Relaxed structures from a DFT study of these cases:
- diethylzinc adsorbed on a full inhibitor layer of butanethiol (bound by BuSH → C4H9S* + ½ H2; 5.6 per nm²) on bare TiN(100)
- the reaction [C4H9S]* + ZnEt2 → Et* + [C4H9S]ZnEt (ZnEt2 = diethylzinc) at a full inhibitor layer of butanethiol (bound by BuSH → C4H9S* + ½ H2; 5.6 per nm²) on bare TiN(100)
- diethylzinc adsorbed on a full inhibitor layer of butanethiol (bound by BuSH → C4H9S* + ½ H2; 5.6 per nm²), less one molecule per cell, on bare TiN(100)
- the reaction [C4H9S]* + ZnEt2 → Et* + [C4H9S]ZnEt (ZnEt2 = diethylzinc) at a full inhibitor layer of butanethiol (bound by BuSH → C4H9S* + ½ H2; 5.6 per nm²), less one molecule per cell, on bare TiN(100)
- the reaction ZnEt2 → ZnEt* + Et* (ZnEt2 = diethylzinc) at a full inhibitor layer of butanethiol (bound by BuSH → C4H9S* + ½ H2; 5.6 per nm²), less one molecule per cell, on bare TiN(100)

They can include metastable forms and reference structures, such as a clean host or a free molecule. Learned potentials proposed many of the starting structures, and made any amorphous part.

A slab (C44H100N80S10Ti80Zn), relaxed in r2SCAN+rVV10 with the first 80 atoms held:
315
Lattice="13.3585 0 0 0 13.3585 0 0 0 30" pbc="T T F"
N 0 0 6
N 6.679 0 6
Ti 4.676 0.668 6
Ti 11.355 0.668 6
N 2.672 1.336 6
N 9.351 1.336 6
Ti 0.668 2.004 6
Ti 7.347 2.004 6
N 5.343 2.672 6
N 12.023 2.672 6
Ti 3.34 3.34 6
Ti 10.019 3.34 6
N 1.336 4.008 6
N 8.015 4.008 6
Ti 6.011 4.676 6
Ti 12.691 4.676 6
N 4.008 5.343 6
N 10.687 5.343 6
Ti 2.004 6.011 6
Ti 8.683 6.011 6
N 0 6.679 6
N 6.679 6.679 6
Ti 4.676 7.347 6
Ti 11.355 7.347 6
N 2.672 8.015 6
N 9.351 8.015 6
Ti 0.668 8.683 6
Ti 7.347 8.683 6
N 5.343 9.351 6
N 12.023 9.351 6
Ti 3.34 10.019 6
Ti 10.019 10.019 6
N 1.336 10.687 6
N 8.015 10.687 6
Ti 6.011 11.355 6
Ti 12.691 11.355 6
N 4.008 12.023 6
N 10.687 12.023 6
Ti 2.004 12.691 6
Ti 8.683 12.691 6
Ti 0 0 8.112
Ti 6.679 0 8.112
N 4.676 0.668 8.112
N 11.355 0.668 8.112
Ti 2.672 1.336 8.112
Ti 9.351 1.336 8.112
N 0.668 2.004 8.112
N 7.347 2.004 8.112
Ti 5.343 2.672 8.112
Ti 12.023 2.672 8.112
N 3.34 3.34 8.112
N 10.019 3.34 8.112
Ti 1.336 4.008 8.112
Ti 8.015 4.008 8.112
N 6.011 4.676 8.112
N 12.691 4.676 8.112
Ti 4.008 5.343 8.112
Ti 10.687 5.343 8.112
N 2.004 6.011 8.112
N 8.683 6.011 8.112
Ti 0 6.679 8.112
Ti 6.679 6.679 8.112
N 4.676 7.347 8.112
N 11.355 7.347 8.112
Ti 2.672 8.015 8.112
Ti 9.351 8.015 8.112
N 0.668 8.683 8.112
N 7.347 8.683 8.112
Ti 5.343 9.351 8.112
Ti 12.023 9.351 8.112
N 3.34 10.019 8.112
N 10.019 10.019 8.112
Ti 1.336 10.687 8.112
Ti 8.015 10.687 8.112
N 6.011 11.355 8.112
N 12.691 11.355 8.112
Ti 4.008 12.023 8.112
Ti 10.687 12.023 8.112
N 2.004 12.691 8.112
N 8.683 12.691 8.112
Ti 4.674 0.65 10.229
Ti 11.382 0.663 10.227
Ti 0.666 1.963 10.219
Ti 7.361 1.994 10.225
Ti 3.343 3.332 10.211
Ti 6.001 4.666 10.238
Ti 12.652 4.673 10.232
N 10.682 5.337 10.248
Ti 1.996 6.017 10.22
Ti 8.708 6.004 10.236
Ti 11.331 7.338 10.229
Ti 4.673 7.356 10.214
Ti 0.66 8.702 10.222
Ti 7.331 8.679 10.225
Ti 3.318 10.018 10.241
Ti 10.044 10.021 10.226
Ti 6.025 11.369 10.223
Ti 12.698 11.376 10.232
Ti 2.001 12.712 10.238
Ti 8.675 12.685 10.231
N 6.681 0.003 10.258
N 2.683 1.336 10.256
N 9.363 1.33 10.29
N 5.348 2.662 10.272
N 12.024 2.67 10.26
Ti 10.022 3.338 10.271
N 1.325 4.001 10.256
N 8.014 4.006 10.263
N 3.999 5.348 10.256
N 6.681 6.669 10.256
N 13.345 6.684 10.259
N 2.665 8.012 10.261
N 9.338 8.023 10.262
N 5.331 9.362 10.26
N 12.026 9.352 10.263
N 1.33 10.701 10.273
N 8.021 10.675 10.263
N 4.007 12.012 10.277
N 10.686 12.025 10.256
N 0.007 13.351 10.274
N 11.402 0.666 12.224
N 0.713 1.974 12.24
N 4.672 0.631 12.296
N 7.383 2.024 12.264
Ti 5.332 2.649 12.32
N 3.354 3.377 12.261
Ti 1.332 4.008 12.252
Ti 8 4.014 12.341
N 5.953 4.659 12.304
N 12.692 4.682 12.348
N 1.924 5.978 12.267
N 8.692 6.03 12.316
Ti 6.677 6.654 12.298
Ti 13.33 6.701 12.286
N 11.311 7.345 12.3
N 4.717 7.379 12.252
N 7.261 8.649 12.256
N 0.708 8.69 12.267
N 3.262 9.985 12.291
N 10.078 10.044 12.277
N 6.067 11.381 12.265
N 12.651 11.361 12.302
N 2.046 12.737 12.275
N 8.63 12.655 12.276
Ti 6.69 0.021 12.445
Ti 9.363 1.291 12.371
Ti 12.028 2.666 12.389
N 10.024 3.313 12.418
Ti 10.69 5.338 12.441
Ti 3.99 5.366 12.355
Ti 2.672 7.983 12.359
Ti 9.335 8.041 12.35
Ti 12.041 9.329 12.417
Ti 5.324 9.363 12.366
Ti 1.315 10.718 12.387
Ti 8.016 10.666 12.357
Ti 4.045 11.992 12.376
Ti 10.706 12.01 12.374
Ti 2.705 1.349 12.454
Ti 0.022 0.045 12.697
S 3.551 6.712 14.488
S 8.821 9.377 14.479
S 4.944 10.7 14.516
S 10.46 13.137 14.535
S 12.951 2.136 14.603
S 12.904 8.636 14.633
S 1.1 12.09 14.578
S 6.782 1.072 14.66
S 3.088 2.284 14.682
H 10.097 4.448 14.731
S 7.385 5.156 14.721
C 10.67 5.385 14.683
H 10.053 6.297 14.743
H 12.617 4.594 15.147
H 1.365 5.859 15.065
H 6.657 8.488 15.139
H 5.155 4.407 15.23
H 2.778 9.881 15.229
H 12.5 6.336 15.285
C 11.962 5.407 15.466
H 8.477 12.196 15.518
C 2.317 5.962 15.597
C 7.617 8.662 15.638
H 12.364 11.431 15.563
H 10.841 7.942 15.664
C 3.762 9.983 15.7
H 11.009 2.956 15.758
C 6.055 4.567 15.83
H 2.669 4.951 15.826
H 5.036 13.249 15.803
H 8.005 7.68 15.931
C 11.628 8.646 15.936
H 4.115 8.974 15.924
H 11.161 9.632 15.909
C 0.03 11.515 15.932
C 9.506 12.334 15.859
H 1.6 0.996 16.024
C 11.816 2.266 16.015
H 9.924 11.337 16.009
C 6.047 0.195 16.076
H 11.353 1.293 16.14
C 2.595 1.402 16.2
H 6.369 3.595 16.214
H 0.381 10.509 16.168
H 6.61 12.633 16.249
Zn 9.033 5.346 16.295
H 3.273 0.564 16.374
H 5.396 6.487 16.523
H 11.832 5.315 16.552
H 1.63 7.726 16.613
H 7.005 10.49 16.577
H 3.222 11.786 16.732
H 13.006 0.019 16.921
C 5.826 5.574 16.946
C 2.151 6.795 16.861
C 7.462 9.539 16.871
H 9.102 0.761 16.989
C 3.684 10.822 16.968
H 5.404 1.94 17.129
C 9.572 13.141 17.146
H 1.887 3.173 17.151
H 13.07 3.615 17.152
H 3.143 7.085 17.226
C 0.097 12.409 17.157
C 6.047 1.075 17.317
C 12.495 2.698 17.302
C 12.116 8.354 17.343
H 8.456 9.771 17.264
H 4.699 11.041 17.319
C 2.597 2.371 17.371
H 3.577 2.846 17.445
H 6.793 5.86 17.369
H 12.476 7.326 17.412
H 1.143 12.603 17.414
H 10.62 13.339 17.395
H 7.054 1.474 17.489
H 13.209 1.935 17.614
H 0.411 5.791 17.644
H 5.619 8.697 17.597
H 12.962 9 17.593
H 3.928 4.927 17.726
H 1.892 9.909 17.733
H 10.704 3.61 17.957
C 1.42 6.057 17.977
H 10.12 7.972 18.026
C 6.636 8.874 17.964
C 4.953 5.052 18.079
C 2.906 10.133 18.083
H 11.726 11.518 18.069
H 7.904 12.149 18.062
H 1.926 5.107 18.168
H 7.054 7.885 18.175
C 9.143 5.458 18.255
C 10.982 8.569 18.341
H 3.366 9.163 18.299
H 10.657 9.614 18.288
C 8.926 12.427 18.324
C 11.439 2.919 18.372
H 5.296 4.052 18.37
C 12.747 11.787 18.357
H 4.571 13.293 18.379
H 8.683 6.416 18.524
H 9.451 11.482 18.506
C 5.563 0.353 18.569
H 10.898 1.983 18.553
H 10.187 5.539 18.572
H 13.244 10.847 18.621
H 1.285 1.237 18.659
C 2.25 1.744 18.719
H 8.858 3.351 18.8
H 7.374 4.276 18.761
H 6.21 12.855 18.774
H 2.977 0.966 18.963
C 8.433 4.333 19.015
H 4.645 6.973 19.042
H 0.86 7.817 19.12
H 6.161 10.67 19.089
H 2.393 11.937 19.175
H 12.255 0.3 19.342
C 4.979 5.964 19.297
C 1.359 6.858 19.27
C 6.593 9.68 19.254
H 8.476 0.883 19.416
C 2.844 10.96 19.36
H 12.511 4.408 19.522
H 4.886 2.129 19.608
H 2.363 7.065 19.644
C 12.719 12.697 19.577
C 8.935 13.266 19.593
H 1.421 3.512 19.659
C 11.965 3.474 19.685
H 5.992 6.049 19.699
H 7.6 9.824 19.656
C 5.525 1.264 19.788
C 2.208 2.778 19.837
C 11.35 8.221 19.775
H 3.845 11.132 19.763
H 9.955 0.084 19.942
H 3.151 3.325 19.907
H 11.655 7.175 19.86
H 0.37 12.9 19.941
H 6.521 1.64 20.03
H 5.994 9.179 20.017
H 8.495 4.479 20.099
H 4.332 5.589 20.093
H 0.818 6.32 20.052
H 12.181 8.836 20.13
H 2.254 10.461 20.133
H 12.647 2.772 20.171
H 11.148 3.682 20.38
H 12.156 12.245 20.397
H 8.384 12.78 20.402
H 10.506 8.377 20.451
H 5.141 0.744 20.669
H 2.019 2.315 20.808

A slab (C38H86N80S9Ti80), relaxed in r2SCAN+rVV10 with the first 80 atoms held:
293
Lattice="13.3585 0 0 0 13.3585 0 0 0 30" pbc="T T F"
N 0 0 6
N 6.679 0 6
Ti 4.676 0.668 6
Ti 11.355 0.668 6
N 2.672 1.336 6
N 9.351 1.336 6
Ti 0.668 2.004 6
Ti 7.347 2.004 6
N 5.343 2.672 6
N 12.023 2.672 6
Ti 3.34 3.34 6
Ti 10.019 3.34 6
N 1.336 4.008 6
N 8.015 4.008 6
Ti 6.011 4.676 6
Ti 12.691 4.676 6
N 4.008 5.343 6
N 10.687 5.343 6
Ti 2.004 6.011 6
Ti 8.683 6.011 6
N 0 6.679 6
N 6.679 6.679 6
Ti 4.676 7.347 6
Ti 11.355 7.347 6
N 2.672 8.015 6
N 9.351 8.015 6
Ti 0.668 8.683 6
Ti 7.347 8.683 6
N 5.343 9.351 6
N 12.023 9.351 6
Ti 3.34 10.019 6
Ti 10.019 10.019 6
N 1.336 10.687 6
N 8.015 10.687 6
Ti 6.011 11.355 6
Ti 12.691 11.355 6
N 4.008 12.023 6
N 10.687 12.023 6
Ti 2.004 12.691 6
Ti 8.683 12.691 6
Ti 0 0 8.112
Ti 6.679 0 8.112
N 4.676 0.668 8.112
N 11.355 0.668 8.112
Ti 2.672 1.336 8.112
Ti 9.351 1.336 8.112
N 0.668 2.004 8.112
N 7.347 2.004 8.112
Ti 5.343 2.672 8.112
Ti 12.023 2.672 8.112
N 3.34 3.34 8.112
N 10.019 3.34 8.112
Ti 1.336 4.008 8.112
Ti 8.015 4.008 8.112
N 6.011 4.676 8.112
N 12.691 4.676 8.112
Ti 4.008 5.343 8.112
Ti 10.687 5.343 8.112
N 2.004 6.011 8.112
N 8.683 6.011 8.112
Ti 0 6.679 8.112
Ti 6.679 6.679 8.112
N 4.676 7.347 8.112
N 11.355 7.347 8.112
Ti 2.672 8.015 8.112
Ti 9.351 8.015 8.112
N 0.668 8.683 8.112
N 7.347 8.683 8.112
Ti 5.343 9.351 8.112
Ti 12.023 9.351 8.112
N 3.34 10.019 8.112
N 10.019 10.019 8.112
Ti 1.336 10.687 8.112
Ti 8.015 10.687 8.112
N 6.011 11.355 8.112
N 12.691 11.355 8.112
Ti 4.008 12.023 8.112
Ti 10.687 12.023 8.112
N 2.004 12.691 8.112
N 8.683 12.691 8.112
Ti 11.384 0.634 10.219
Ti 4.665 0.669 10.242
N 9.363 1.337 10.237
Ti 0.654 1.976 10.24
Ti 7.332 1.997 10.185
Ti 3.354 3.343 10.219
Ti 10.057 3.359 10.23
N 8.02 4.014 10.235
Ti 5.989 4.677 10.247
Ti 12.67 4.681 10.245
N 10.692 5.337 10.24
Ti 8.726 6.023 10.214
N 6.685 6.677 10.24
Ti 11.336 7.318 10.245
Ti 4.666 7.365 10.204
Ti 0.66 8.691 10.233
Ti 7.341 8.686 10.216
Ti 3.32 10.019 10.239
Ti 10.047 9.992 10.223
N 8.019 10.685 10.242
Ti 6.002 11.383 10.204
N 10.68 12.006 10.246
Ti 1.99 12.704 10.236
Ti 8.697 12.678 10.232
N 6.682 0.009 10.263
N 2.672 1.344 10.265
N 5.346 2.671 10.276
N 12.029 2.661 10.254
N 1.33 3.998 10.288
N 4.002 5.356 10.27
Ti 1.996 6.003 10.251
N 13.352 6.68 10.285
N 2.664 8.009 10.269
N 9.344 8.017 10.253
N 12.027 9.341 10.294
N 5.335 9.37 10.256
N 1.326 10.697 10.272
Ti 12.678 11.372 10.255
N 4.001 12.022 10.278
N 0 13.347 10.28
N 11.315 0.611 12.24
Ti 9.36 1.318 12.22
N 7.41 2.042 12.194
N 3.394 3.386 12.239
Ti 8.012 4.015 12.216
Ti 6.677 6.689 12.24
N 4.729 7.399 12.223
N 0.726 8.703 12.242
Ti 8.006 10.692 12.242
N 6.066 11.408 12.227
N 4.633 0.644 12.322
N 0.661 1.956 12.261
N 10.021 3.317 12.34
Ti 1.357 3.994 12.346
N 1.939 5.976 12.316
N 8.675 6.002 12.325
N 11.298 7.316 12.301
N 7.292 8.699 12.266
N 3.284 9.997 12.307
N 10.008 9.982 12.291
N 12.653 11.34 12.324
N 2.027 12.744 12.25
Ti 6.686 0.05 12.375
Ti 2.678 1.347 12.406
Ti 5.365 2.662 12.395
Ti 12.052 2.659 12.359
N 6.024 4.685 12.411
N 12.694 4.659 12.407
Ti 4.016 5.366 12.387
Ti 13.337 6.689 12.372
Ti 2.684 7.987 12.375
Ti 9.335 8.033 12.431
Ti 12.045 9.321 12.444
Ti 5.33 9.389 12.364
Ti 1.338 10.719 12.394
Ti 4.05 11.999 12.39
N 8.673 12.699 12.368
Ti 10.667 11.987 12.45
Ti 10.677 5.31 12.56
Ti 13.324 0.007 12.695
S 6.489 1.493 14.501
S 3.704 6.792 14.497
S 5.093 10.769 14.514
S 12.415 1.718 14.602
S 2.632 2.617 14.583
H 7.821 6.193 14.635
H 6.585 7.5 14.602
S 13.081 8.329 14.558
S 1.257 12.02 14.569
H 10.176 0.831 14.677
C 10.497 5.222 14.689
S 8.841 8.361 14.768
S 10.725 11.718 14.816
H 10.226 2.608 14.899
H 9.679 4.523 14.923
H 10.083 6.222 14.873
H 8.4 11.042 14.903
C 7.52 7.151 15.077
C 10.684 1.661 15.188
H 4.491 0.54 15.445
H 12.519 5.647 15.358
H 3.057 9.804 15.387
H 8.601 12.731 15.384
H 12.085 3.961 15.493
H 1.643 5.997 15.501
C 9.027 11.728 15.485
C 11.692 4.972 15.596
H 12.865 10.788 15.66
C 5.472 0.814 15.845
H 1.142 1.154 15.796
C 2.686 6.073 15.825
H 11.175 7.47 15.765
C 4.026 10.078 15.817
H 3.06 5.059 15.978
C 11.945 8.203 15.978
H 11.441 9.173 16.039
C 0.44 11.235 15.991
C 1.949 1.825 16.076
H 4.506 9.151 16.14
H 5.533 5.681 16.24
H 5.96 13.244 16.151
H 1.105 10.421 16.291
H 7.031 4.795 16.429
H 2.752 1.21 16.49
H 0.743 3.513 16.621
C 7.258 6.928 16.563
H 8.47 1.044 16.703
C 10.581 1.483 16.697
H 4.686 2.603 16.746
H 11.448 5.124 16.657
H 3.25 11.889 16.683
C 6.464 5.651 16.817
H 7.006 10.578 16.843
H 12.902 13.004 16.779
H 8.849 2.731 16.943
C 9.033 11.257 16.931
H 10.918 0.476 16.962
C 5.353 1.777 17.021
H 2.249 7.832 16.98
H 6.731 7.797 16.978
H 9.497 10.266 16.969
C 3.875 11.042 16.988
C 1.473 2.845 17.094
C 2.821 6.906 17.094
H 8.221 6.87 17.083
C 0.184 12.193 17.138
C 9.166 1.717 17.215
H 6.331 2.227 17.227
H 11.263 2.189 17.184
H 13.167 6.928 17.21
H 3.869 7.205 17.216
H 4.856 11.457 17.243
C 12.631 7.879 17.293
H 2.312 3.475 17.407
H 0.022 8.643 17.53
C 7.631 11.175 17.517
H 9.658 11.926 17.535
H 7.189 12.178 17.539
H 1.12 12.656 17.467
H 11.954 11.001 17.944
H 3.928 0.525 18.047
H 0.022 1.541 17.976
H 2.316 9.936 17.99
H 1.357 5.799 18.227
H 10.874 7.012 18.169
C 3.296 10.365 18.226
C 4.847 1.072 18.278
C 0.84 2.183 18.312
C 6.164 5.444 18.294
C 2.382 6.163 18.349
C 12.867 11.486 18.309
C 11.603 7.793 18.418
H 5.58 4.537 18.458
H 3.007 5.271 18.468
H 11.037 8.731 18.458
H 3.934 9.516 18.496
H 5.577 0.309 18.573
C 9.059 1.523 18.721
H 5.596 6.285 18.7
H 0.158 10.681 18.672
H 1.571 1.519 18.79
H 12.948 3.864 18.861
H 7.087 5.359 18.874
H 8.007 9.553 18.903
C 7.613 10.573 18.915
H 9.33 0.502 19.005
H 8.043 1.708 19.077
H 11.87 13.23 19.13
H 3.861 2.783 19.173
H 2.512 12.148 19.188
H 9.73 2.202 19.254
C 0.313 3.188 19.327
H 6.599 10.534 19.321
C 4.595 2.018 19.442
C 3.167 11.304 19.418
H 1.881 7.927 19.506
C 12.531 12.424 19.46
C 2.486 7.023 19.6
H 8.226 11.158 19.605
H 5.512 2.532 19.742
H 1.119 3.801 19.737
H 4.14 11.712 19.703
H 12.793 6.575 19.763
H 3.52 7.335 19.774
C 12.222 7.507 19.778
H 0.075 12.888 19.866
H 12.906 8.307 20.073
H 13.173 2.689 20.161
H 4.213 1.484 20.314
H 2.752 10.788 20.287
H 12.032 11.894 20.274
H 2.146 6.485 20.487
H 11.459 7.419 20.554

A molecule (C6H14SZn), relaxed in r2SCAN+rVV10:
22
C6H14SZn
C -1.063 0.308 2.379
C -1.929 -0.08 1.189
C -1.145 -0.084 -0.12
C -1.988 -0.474 -1.323
S -1.102 -0.466 -2.934
H -0.225 -0.383 2.496
H -0.647 1.31 2.25
H -1.632 0.301 3.309
H -2.771 0.613 1.099
H -2.361 -1.072 1.35
H -0.713 0.911 -0.286
H -0.303 -0.785 -0.023
H -2.827 0.216 -1.429
H -2.398 -1.475 -1.184
Zn 0.91 -0.171 -2.239
C 2.755 0.21 -0.051
C 2.696 0.107 -1.579
H 2.397 -0.702 0.432
H 3.777 0.38 0.302
H 2.144 1.032 0.327
H 3.096 1.017 -2.036
H 3.329 -0.713 -1.929

A slab (C40H91N80S9Ti80Zn), relaxed in r2SCAN+rVV10 with the first 80 atoms held:
301
Lattice="13.3585 0 0 0 13.3585 0 0 0 30" pbc="T T F"
N 0 0 6
N 6.679 0 6
Ti 4.676 0.668 6
Ti 11.355 0.668 6
N 2.672 1.336 6
N 9.351 1.336 6
Ti 0.668 2.004 6
Ti 7.347 2.004 6
N 5.343 2.672 6
N 12.023 2.672 6
Ti 3.34 3.34 6
Ti 10.019 3.34 6
N 1.336 4.008 6
N 8.015 4.008 6
Ti 6.011 4.676 6
Ti 12.691 4.676 6
N 4.008 5.343 6
N 10.687 5.343 6
Ti 2.004 6.011 6
Ti 8.683 6.011 6
N 0 6.679 6
N 6.679 6.679 6
Ti 4.676 7.347 6
Ti 11.355 7.347 6
N 2.672 8.015 6
N 9.351 8.015 6
Ti 0.668 8.683 6
Ti 7.347 8.683 6
N 5.343 9.351 6
N 12.023 9.351 6
Ti 3.34 10.019 6
Ti 10.019 10.019 6
N 1.336 10.687 6
N 8.015 10.687 6
Ti 6.011 11.355 6
Ti 12.691 11.355 6
N 4.008 12.023 6
N 10.687 12.023 6
Ti 2.004 12.691 6
Ti 8.683 12.691 6
Ti 0 0 8.112
Ti 6.679 0 8.112
N 4.676 0.668 8.112
N 11.355 0.668 8.112
Ti 2.672 1.336 8.112
Ti 9.351 1.336 8.112
N 0.668 2.004 8.112
N 7.347 2.004 8.112
Ti 5.343 2.672 8.112
Ti 12.023 2.672 8.112
N 3.34 3.34 8.112
N 10.019 3.34 8.112
Ti 1.336 4.008 8.112
Ti 8.015 4.008 8.112
N 6.011 4.676 8.112
N 12.691 4.676 8.112
Ti 4.008 5.343 8.112
Ti 10.687 5.343 8.112
N 2.004 6.011 8.112
N 8.683 6.011 8.112
Ti 0 6.679 8.112
Ti 6.679 6.679 8.112
N 4.676 7.347 8.112
N 11.355 7.347 8.112
Ti 2.672 8.015 8.112
Ti 9.351 8.015 8.112
N 0.668 8.683 8.112
N 7.347 8.683 8.112
Ti 5.343 9.351 8.112
Ti 12.023 9.351 8.112
N 3.34 10.019 8.112
N 10.019 10.019 8.112
Ti 1.336 10.687 8.112
Ti 8.015 10.687 8.112
N 6.011 11.355 8.112
N 12.691 11.355 8.112
Ti 4.008 12.023 8.112
Ti 10.687 12.023 8.112
N 2.004 12.691 8.112
N 8.683 12.691 8.112
Ti 4.694 0.654 10.212
Ti 11.373 0.673 10.219
N 2.677 1.337 10.234
Ti 0.651 1.997 10.209
Ti 7.364 2.022 10.241
Ti 10.023 3.32 10.247
Ti 5.995 4.662 10.243
Ti 12.7 4.686 10.222
N 10.681 5.346 10.241
Ti 1.98 6.004 10.24
Ti 8.665 6.025 10.211
Ti 4.682 7.336 10.24
Ti 11.337 7.372 10.221
Ti 0.678 8.689 10.222
Ti 7.329 8.677 10.237
Ti 3.331 10 10.231
Ti 10.024 10.034 10.222
Ti 12.675 11.345 10.23
Ti 6.028 11.357 10.222
Ti 2.019 12.666 10.201
Ti 8.675 12.699 10.246
N 6.686 0.012 10.269
N 9.361 1.331 10.28
N 5.342 2.666 10.271
N 12.025 2.68 10.261
Ti 3.338 3.362 10.254
N 1.329 4.001 10.274
N 8.016 4.015 10.276
N 3.992 5.347 10.281
N 6.672 6.668 10.274
N 13.343 6.692 10.266
N 2.673 7.999 10.273
N 9.337 8.032 10.262
N 5.336 9.353 10.27
N 12.025 9.351 10.265
N 1.331 10.686 10.263
N 8.02 10.683 10.27
N 4.02 12.004 10.256
N 10.683 12.037 10.269
N 0.011 13.342 10.26
N 4.621 0.619 12.244
Ti 2.692 1.334 12.211
N 0.712 1.935 12.243
Ti 10.679 5.347 12.223
N 8.726 6.054 12.244
N 2.08 12.699 12.22
N 11.444 0.695 12.252
N 7.42 2.038 12.298
N 5.936 4.64 12.306
N 12.651 4.744 12.286
N 1.906 5.981 12.297
N 11.278 7.341 12.283
N 4.725 7.372 12.274
N 0.718 8.711 12.258
N 7.276 8.652 12.294
N 3.274 9.98 12.293
N 10.076 10.059 12.256
N 12.631 11.33 12.298
N 6.073 11.385 12.255
N 8.621 12.667 12.299
Ti 6.667 0.04 12.366
Ti 9.389 1.335 12.391
Ti 5.344 2.668 12.381
Ti 12.059 2.666 12.373
N 3.323 3.328 12.442
N 10.035 3.347 12.426
Ti 1.275 3.998 12.366
Ti 8.025 4.022 12.391
Ti 3.97 5.335 12.397
Ti 6.692 6.646 12.376
Ti 13.326 6.724 12.366
Ti 2.684 7.984 12.371
Ti 9.331 8.054 12.368
Ti 12.031 9.341 12.376
Ti 5.336 9.367 12.378
Ti 1.333 10.707 12.368
Ti 8.028 10.679 12.372
Ti 4.031 11.981 12.354
Ti 10.685 12.058 12.379
Ti 0.035 13.32 12.364
S 10.271 0.115 14.514
S 6.041 1.477 14.521
S 13.306 3.009 14.532
S 7.653 5.397 14.54
S 3.581 6.71 14.531
S 12.934 8.186 14.544
S 8.929 9.456 14.508
S 4.927 10.793 14.513
S 0.98 12.182 14.483
H 3.892 0.403 14.708
H 11.997 4.989 14.867
H 8.084 12.596 15.017
H 1.379 5.932 15.147
H 5.478 4.597 15.195
H 6.759 8.615 15.159
H 2.75 9.956 15.158
H 12.155 11.468 15.22
H 10.752 7.431 15.282
C 4.557 0.929 15.408
H 3.482 2.8 15.361
H 10.45 3.134 15.498
C 12.338 4.179 15.525
C 8.975 12.836 15.609
C 6.429 4.738 15.718
C 2.332 6.037 15.677
C 7.708 8.788 15.68
C 3.7 10.123 15.679
C 13.118 11.637 15.712
C 11.712 7.624 15.775
H 6.775 3.75 16.031
H 2.663 5.037 15.972
H 8.082 7.813 16.001
H 4.07 9.145 15.994
H 9.339 11.893 16.025
H 4.874 0.179 16.136
H 1.926 1.031 16.145
C 3.81 2.057 16.102
H 0.104 10.675 16.097
H 8.286 1.402 16.237
C 11.163 3.521 16.236
H 12.079 6.678 16.174
H 13.015 4.625 16.26
H 12.657 0.261 16.398
H 11.113 9.549 16.528
H 7.068 10.657 16.512
H 3.024 11.97 16.535
H 10.041 5.319 16.611
H 5.871 6.628 16.564
H 1.767 7.903 16.562
C 8.625 0.472 16.703
H 4.484 2.577 16.791
H 11.526 2.648 16.792
C 12.992 12.667 16.825
C 2.604 1.511 16.857
C 6.256 5.664 16.911
C 2.187 6.947 16.89
C 11.546 8.621 16.914
C 7.515 9.723 16.864
C 3.51 11.049 16.872
H 1.459 3.344 16.969
H 6.737 12.861 16.986
C 10.469 4.491 17.187
H 9.519 0.717 17.288
H 3.185 7.163 17.29
H 12.537 8.874 17.311
H 8.494 9.979 17.285
H 4.492 11.334 17.269
H 0.623 12.848 17.258
H 8.586 3.435 17.374
H 7.237 5.856 17.363
H 2.943 0.725 17.541
H 4.332 4.919 17.519
H 5.662 8.865 17.538
H 11.048 12.041 17.501
C 1.847 2.571 17.636
H 0.324 6.138 17.62
H 1.707 10.122 17.592
C 7.53 13.285 17.613
H 9.691 7.811 17.652
H 11.219 4.926 17.856
C 12.041 12.223 17.928
H 6.493 1.792 17.958
C 9.377 3.831 18.014
C 5.317 5.089 17.968
C 1.328 6.356 18.003
C 10.682 8.07 18.044
C 6.646 9.109 17.956
C 2.69 10.406 17.985
H 0.986 2.137 18.155
H 7.928 12.449 18.198
H 5.685 4.105 18.283
H 1.749 5.393 18.313
H 7.084 8.155 18.269
H 3.173 9.471 18.293
H 12.38 11.264 18.334
H 2.492 3.057 18.377
H 11.117 7.133 18.408
C 6.933 0.975 18.538
H 9.776 2.998 18.599
H 11.591 0.854 18.668
H 8.92 4.539 18.712
H 4.824 6.987 18.901
H 0.774 8.238 18.932
H 10.122 9.998 18.879
H 6.023 10.967 18.899
H 2.008 12.241 18.927
C 11.945 13.249 19.047
H 12.466 3.097 19.06
H 6.145 0.551 19.166
H 7.691 1.409 19.195
C 5.179 5.994 19.186
C 1.216 7.278 19.21
C 10.543 9.044 19.207
C 6.48 10.012 19.171
C 2.521 11.313 19.196
H 12.926 0.061 19.503
H 2.201 7.482 19.639
H 7.447 10.231 19.63
H 3.491 11.588 19.619
H 3.55 0.894 19.702
H 6.142 6.122 19.688
H 11.517 9.255 19.657
H 13.286 4.474 19.77
H 11.263 12.93 19.838
H 4.477 5.584 19.915
H 5.848 9.544 19.93
C 12.613 3.642 19.996
H 0.594 6.839 19.993
H 9.895 8.643 19.989
H 1.939 10.827 19.982
H 4.327 3.249 20.176
H 11.644 4.075 20.267
C 3.388 1.342 20.688
Zn 1.568 1.989 20.809
H 5.444 2.095 20.884
C 4.413 2.459 20.927
C 13.166 2.739 21.102
H 12.467 1.917 21.295
H 3.537 0.532 21.411
H 4.282 2.934 21.904
H 13.222 3.301 22.042
